| crystal | space group | case | theory | HSE06+TS lattice energy [kJ/mol] |
|---|---|---|---|---|
| SOF2 (thionyl fluoride) | P21 | scheme: MBD, parts: molecules | HSE06+TS (on r2SCAN+D3's structures) | 27.8 |